First-principles data

near-interfacial V_O defect with one N atom added, a-Al2O3 on a-InGaZn4O7, within non-crystalline Al2O3, 5.2 Å from interface no. 1
functional: HISS
remark: one site in one model; a metastable level in HSE06; the same calculation in HSE06 missed its lab check
ε(+1/0) − E_VBM, a-InGaZn4O7: 2.64 eV
ε(0/-1) − E_VBM, a-InGaZn4O7: 2.64 eV